According to r2SCAN+rVV10, Cs₃BiU₂S₉ (P3̄m1) has an atomic volume of 28.7 Å³/atom.

At the r2SCAN+U level, CsPu₂F₇ (Cmmm) shows an atomic volume of 20.5 Å³/atom.